Computed values

formula & symmetry & case & method & result \\
\hline
Na$_2$Mn$_3$VO$_8$ & No. 166 & - & GGA-PBEsol & volume 10.7 Å³/atom \\
KBiSn$_2$O$_6$ & No. 38 & +2% uniaxial strain along [010] & GGA-PBE & longest K bond length in the first coordination shell 3.587 Å; mean ε$_{trans}$ -0.499 % \\